First-principles data

Mg$_6$ZnIn$_2$ (P$\bar{6}$2m) / DFT (r2SCAN) / unscreened Drude plasma energy 5.96 eV / lowest of the three principal unscreened plasma energies 5.04 eV / lowest plasmon excitation energy 11.44 eV / Q$_{LSP}$ (−ε′/ε″) at 633 nm 1.0 / solar absorptance α$_s$ (opaque) 22 % / luminous transmittance T$_{lum}$ for a 10 nm thin film 13 %